Within r²SCAN+rVV10, WO3 (tungstia) [I222, no. 23] is found to have a net magnetic moment μ of 0.00 Bohr magnetons per atom.